DFT results

According to r2SCAN on r2SCAN+rVV10 geometries, a freestanding ZrO2 membrane with (001) faces and 6 cation layers, derived from the polar oIII polymorph (Pca2_1) (polar c axis, bare surfaces, positive and negative faces defined by the polarization before relaxation) (remark: not checked against measurements; the film left that phase as it relaxed, and what it became depends on the search) has a slab energy in excess of the bulk crystal divided by the total area of both surfaces of 1.591 J/m^2, an energy difference E − Em (m: bulk monoclinic P21/c phase) of 491.7 meV per cation and an E_vac(P+ face) − E_vac(P− face) of 0.00 eV.